Simulation summary

elementary step HCOOH* → CHOH* + O* on the Ru(10-15) surface precovered by 1.2 chd nm⁻², 1.69 nm² cell, chd: 1,3-cyclohexadiene; RPBE//rev-vdW-DF2; intrinsic activation energy of the surface step, from the adsorbed reactant: 0.69 eV; reverse activation energy relative to the separately adsorbed products: 1.51 eV
t-PbTiO3(001) (space group P4mm) between Ni-terminated NiAl(001) electrodes in short circuit, 16 cation planes thick, ending in TiO2 below and PbO above, CsCl-type NiAl strained to fit the film, abrupt single-domain model, polarized toward the top interface, at the interface that the polarization points away from; r2SCAN+rVV10 (remark: not checked against measurements); O(film)–Ni(electrode) contacts per unit interface area: 13.3 per nm²; shortest distance from a film oxygen atom to an electrode nickel atom: 1.87 Å; average O–Ni contact length (O in the film, Ni in the electrode): 1.87 Å; Ti(film)–Ni(electrode) contacts per unit interface area: 26.6 per nm²; shortest distance from a film titanium atom to an electrode nickel atom: 2.94 Å; average Ti–Ni contact length (Ti in the film, Ni in the electrode): 2.94 Å
amorphous In-Ga-Zn-O (In:Ga:Zn = 2:1:3), O atom (bonded to 1 In and 2 Ga; 2.56 Å from the defect) at interstitial H (charge -1; as a hydroxyl; nearest metals Zn at 2.5 Å, Zn at 2.6 Å, In at 2.8 Å, Ga at 3.0 Å and In at 3.2 Å); HSE06 on r2SCAN geometries (remark: such values missed their lab check; a learned potential made the glass; it may ionize in a larger cell; metals trap two of the electrons, and in HSE06 such forms are almost never as stable as charge +1; includes a lasting rearrangement of the glass); NQCC C_Q for ¹⁷O: 5.22 MHz
Ni_ad on the Se-terminated surface of free-standing monolayer WSSe (Janus 2H); r2SCAN+rVV10 (remark: not checked against measurements); neutral defect formation energy referenced to fcc Ni: 2.36 eV
interstitial hydrogen in amorphous indium tungsten zinc oxide (In:W:Zn = 3:1:2), 155-atom cell, configuration 5; r2SCAN + transition-state theory (remark: a learned potential made the glass; not checked against measurements); DH/DD at 100 °C: 1.6; DH/DD at 200 °C: 1.5; DH/DD at 300 °C: 1.5; DH/DD at 400 °C: 1.5
hydroxylated monoclinic ZrO2(001), with 7.5 bridging OH per nm², C atom (in C7H12HfNO; bonded to H, 2 C and Hf; one of 5 alike) of the adsorbed product of the step O-Hf(C5H5)(NMe2)2* + H2O → O-Hf(C5H5)(NMe2)(OH)* + HNMe2 (earlier: HfCp(NMe2)3 binds at O-H and loses NMe2 as HNMe2), coverage 0.93 per nm²; HSE06 ΔSCF on r2SCAN+rVV10 geometries (remark: its lab check passed, but had no case like this; the product may have lower forms); BE(C 1s) relative to E_vac of the surface prior to adsorption (single-line experimental calibration): 289.77 eV
amorphous ternary oxide containing gallium and zinc in a mole ratio of 5 to 1, Zn atom (bonded to 4 O at 1.94 to 2.06 Å), no defects, quench #5; r2SCAN with semicore states (remark: such values missed their lab check; a learned potential made the glass); ⁶⁷Zn NMR quadrupolar coupling parameter C_Q: -15.2 MHz
HfN in Fm-3m, #225, vacancy-mediated migration of vanadium, Hf-site substitutional–vacancy pair, vacancy also on the Hf site; RPBE on r2SCAN geometries (remark: not checked against measurements; activation energies built on it missed their lab check); Em (3D): 3.50 eV; highest saddle-point energy for solute jumps, relative to the most stable solute–vacancy pair: 2.97 eV
Be-doped GaSb (F-43m, 5.5×10²⁰ cm⁻³, 3.12% of Ga sites substituted), ordered neutral dopants, r2SCAN+rVV10 lattice parameters of the pristine host, spin-orbit coupling neglected; DFT-r2SCAN (remark: the same calculation in HSE06 missed its lab check); increase in the optical gap ΔEg,opt: 0.523 eV; hole Drude effective mass: 0.324 m_0; ħω_p: 1.53 eV
gas-phase dissociation YH(NEtMe)2⁻ → YH(NEtMe)⁻ + NEtMe; ωB97M-V//ωB97X-D3(BJ) (remark: not checked against measurements); dissociation energy at 0 K: 3.37 eV
hydrogenated amorphous silicon carbide (SiC:H) with 42% H (modelled as Si40C44H60), reaction Si-H + CH3OH → Si-OCH3 + H2 of one molecule with one Si-H bond, at one 1.49 Å bond picked for a low transition state, with the attacked Si bonded to 1 H and 3 C, and the leaving H to 1 Si; transition-state theory on r2SCAN+rVV10 (remark: not checked against measurements; the glass is a bond-switching model; no tunnelling or back reaction); pre-exponential factor including the ZPE term at 900 °C (log10 of the value in s⁻¹): 12.2
intermediate of the gas-phase abstraction NiCl2 + GeH3 → NiCl + GeH3Cl, doublet intermediate bearing both the old and the new bond; r2SCAN-D4//ωB97X-D3(BJ) (remark: not checked against measurements); enthalpy change from the free reactants at 298 K: -128.5 kJ mol⁻¹
amorphous ternary oxide containing indium and gallium in a mole ratio of 1 to 2, O atom (bonded to 1 In and 2 Ga at 1.89 to 2.20 Å), no defects, quench #3; r2SCAN with semicore states (remark: such values missed their lab check; a learned potential made the glass); NQCC C_Q for ¹⁷O: 4.63 MHz
wurtzite AlN in P63mc, Ca on Al's site next to a vacancy of N, in its lowest form at each charge; DFT-HSE06 (remark: not checked against measurements); relaxation volume in charge state 0: 8.7 Å3; dE_f/dε for biaxial strain in the (001) plane, tension positive, q = 0: -223 meV/%; rate of change of the formation energy with uniaxial-stress tensile strain along [100], q = 0, lowest value over orientations: -94 meV/%; dE_f/dε for uniaxial stress ∥ [100] (ε > 0 in tension, q = 0, max. over orientations): -49 meV/%
RuSi in Pm-3m, #221, lithium on the ruthenium site, chemical potentials bounded by the elemental phases or spontaneous vacancy formation, competing compounds not considered; DFT-r2SCAN (remark: not checked against measurements); solution energy of Li under Ru-rich conditions, relative to bulk Li: 0.76 eV; solution energy of Li under Si-rich conditions, relative to bulk Li: 0.49 eV
Al7InN8 in Cm, #8, barium on the indium site, atomically ordered alloy; DFT-HSE06 (remark: a charge may not be stable; not checked against measurements); highest thermodynamically stable charge state: 3 e